DFT results

Q: What does r²SCAN give for LiGdOS (P4/nmm, #129)?
A: The distance to the next valence band of its spin is 0.00 eV.

Q: What does r²SCAN give for Zr₅FeSn₃ (P6₃/mcm, #193)?
A: The calculated band gap with spin-orbit coupling is 0.00 eV.

Q: What does r²SCAN+rVV10 give for SrCoZnP (P4/nmm, #129)?
A: The quadrupole coupling size (Co) is 15.7 MHz, the highest NQR line (Co) is 3.36 MHz, the field gradient Vzz (Zn) is 2.47 ×10²¹ V/m², the field gradient's asymmetry (Zn) is 0.00, the quadrupole coupling size (Zn) is 7.28 MHz and the highest NQR line (Zn) is 2.18 MHz.

Q: What does r²SCAN give for Y4RhCu3 (Pmm2)?
A: The permittivity at 633 nm (ε1) is -6.6 and the permittivity at 633 nm (ε2) is 14.

Task: estimate the r²SCAN+rVV10 result for CsNaPdSb₂ (Cmcm, #63).
Answer: calculated least direct gap 0.81 eV and calculated band gap with spin-orbit coupling 0.77 eV

Q: What does r²SCAN+rVV10 give for Li₂TlAlSe₄ (I4̄, #82)?
A: The hole mass (in the ab plane) is 1.2 m_e and the hole mass (along c) is 0.99 m_e.

Task: estimate the r²SCAN result for CuAu3Ga2 (Pmmn).
Answer: plasma frequency 6.27 eV, rms Fermi velocity 8.91 ×10⁵ m/s, resistivity times mean free path 11.7 ×10⁻¹⁶ Ω m², lowest plasma frequency 6.04 eV, highest plasma frequency 6.62 eV and resistivity times mean free path along best axis 11.3 ×10⁻¹⁶ Ω m²

Q: What does r²SCAN give for Pd₉CuBi₂ (P4/mmm, #123)?
A: The states at the Fermi level is 0.68 per eV per atom.